- Al3N2As (space group Imm2), neutral As-on-N antisite, 30-atom cell, from the pure elements: PBE formation energy E_f 3.0 eV
- B2 LuMg, V_Mg× center, Mg-rich limit, 32-atom supercell: PET-MAD-S 1.6 (machine-learned potential) formation energy E_f 1.6 eV
- Pt10AuAlP2 (space group Pmmm), neutral Au-on-Pt antisite (11-fold site), 28-atom cell, from the pure elements: PW91 (remark: doubtful: it includes the strain energy of another functional's geometry) formation energy E_f 0.8 eV
- SSb2SeTe, V_Se× center in a sheet, 35-atom simulation cell, with respect to the elemental phases: PET-OMat-S (machine-learned potential) formation energy E_f 1.3 eV
- Cu4TiP2As2 (space group P4/mmm), neutral P vacancy (8-fold site), 36-atom cell, from the pure elements: PET-OMat-S (machine-learned potential) formation energy E_f 0.7 eV
- Ag3Zn (space group Pm-3m, No. 221), V_Zn× center, Ag-rich limit, 32-atom supercell: PBEsol formation energy E_f 0.9 eV
- ordered MgS0.5Se0.25Te0.25 (space group P3m1, No. 156), Te_Se× center, 32-atom simulation cell, with respect to the elemental phases: PBE formation energy E_f 1.0 eV
- InGa3N4 (space group Pm), neutral N vacancy (site 4 of 4), 32-atom cell, from the pure elements: PBE formation energy E_f 1.9 eV
- Ni3InBi (space group P-6m2), neutral Ni-on-In antisite, 30-atom cell, from the pure elements: LDA (remark: doubtful: it includes the strain energy of another functional's geometry) formation energy E_f 2.7 eV
- ordered Zr0.5Ti0.5Si2 (space group Amm2, No. 38), V_Si× center (site 3 of 4), 30-atom simulation cell, with respect to the elemental phases: PET-OMAD-S (machine-learned potential) formation energy E_f 1.8 eV
- ordered Na0.5Li0.5TaO3 (space group R3, No. 146), V_Ta× center (site 1 of 2), 40-atom simulation cell, with respect to the elemental phases: SevenNet-l3i5 (machine-learned potential) formation energy E_f 17.4 eV
- Al5Mo (space group P-1, No. 2), V_Al× center (next to 9 Al and 3 Mo), Mo-rich limit, 36-atom supercell: PBE formation energy E_f 0.9 eV
- Ga8Se5S3 (space group P3m1), neutral Ga interstitial, 48-atom cell, from the pure elements: r2SCAN+rVV10 formation energy E_f 2.1 eV
- ScGe2SbTe5 (space group P3m1), neutral Ge-on-Te antisite (next to 6 Ge), 36-atom cell, from the pure elements: PET-MAD-S 1.6 (machine-learned potential) (remark: doubtful: it includes the strain energy of another functional's geometry) formation energy E_f 1.6 eV
- molybdenum phosphide (space group P3m1, No. 156), V_Mo× center, P-rich chemical potentials, 36 atoms per supercell, biaxial ε∥ = +1.2% in (0001): PBEsol formation energy E_f 1.0 eV
- Al2In3N6Sc (space group P3m1, No. 156), V_N× center (site 2 of 6), 36-atom simulation cell, with respect to the elemental phases: MACE-MPA-0 (machine-learned potential) formation energy E_f 1.2 eV
- calcite-type gallium borate (space group R-3c, No. 167), Li_i× center, 40-atom simulation cell, with respect to the elemental phases: PET-OMat-S (machine-learned potential) formation energy E_f 0.2 eV
- zinc-blende gallium arsenide, V_Ga× center, Ga-rich limit, 32-atom supercell: MACE-MPA-0+D3(BJ) (machine-learned potential) formation energy E_f 2.2 eV
- Ta4NbC5 (space group R-3m), neutral Nb vacancy, 40-atom cell, from the pure elements: PET-OMAD-S (machine-learned potential) formation energy E_f 4.5 eV
- HgSnNP (space group P3m1), neutral Sn interstitial, 36-atom cell, from the pure elements: PBE (remark: doubtful) formation energy E_f 0.1 eV
- YScInN3 (space group I4mm), neutral N vacancy (next to 1 In, 4 Sc and 1 Y), 30-atom cell, from the pure elements: PET-OMat-S (machine-learned potential) formation energy E_f 2.3 eV
- Ag2Na (space group Fd-3m, No. 227), O_i× center, Ag-rich limit, 24-atom supercell: PBE formation energy E_f -0.8 eV
- tantalum carbide (space group I4/mmm, No. 139), O_i× center, C-rich chemical potentials, 32 atoms per supercell, biaxial ε∥ = -1.6% in (001): r2SCAN (remark: doubtful: it includes the strain energy of another functional's geometry) formation energy E_f 2.4 eV
- zinc-blende aluminum antimonide, O_i× center, Sb-rich limit, 54-atom supercell: PBEsol formation energy E_f -2.1 eV